We ran r2SCAN+rVV10 on Ag1 Sn2 Te4 (space group R-3m) and found that its interband ε_2 averaged over 800–2500 nm is 23.